## NbWS4 [Amm2]
r2SCAN+rVV10 results
remark: doubtful: it includes the strain energy of another functional's geometry
ΔE_f: -1.07 eV per atom

## SrMgHfPt2 [I-4m2]
MACE-MPA-0 (machine-learned potential) results
ΔE_f: -0.84 eV per atom

## Ti3HfCN3 [I4mm]
SG4 results
ΔE_f: -1.64 eV per atom

## LiAlSi [F-43m]
PBEsol results
ΔE_f: -0.22 eV per atom